According to r2SCAN+rVV10, FeSc<sub>2</sub>SrO<sub>6</sub> in R-3 has a D(E) averaged from about 0.4 eV below to about 0.4 eV above E<sub>F</sub> of 0.276 states/eV per atom, a spin polarisation in the vicinity of the Fermi level of 99.74 % and a largest on-site spin moment of 3.425 Bohr magnetons. At the vdW-DF-C09 level, a sheet of Nb2CSe2 in P-3m1 (1 layer) shows a ΔH<sub>f</sub> of -0.8 eV/atom. According to r2SCAN, neutral V<sub>Ga</sub> (site 1 of 5) in ordered Ga<sub>0.625</sub>Al<sub>0.375</sub>P in Cm (supercell of 32 atoms) (remark: doubtful: the moment doesn't fit the electron count, so bands are partly filled on this k-mesh) has a total spin magnetic moment of the cell of 1.111 Bohr magnetons and a largest on-site spin moment of 0.389 Bohr magnetons. According to PET-MAD-S 1.6 (machine-learned potential), a (100)-oriented Sc<sub>2</sub>Te surface in C2/m (22.5-Å-thick slab) has a specific surface energy of 0.6 J/m^2.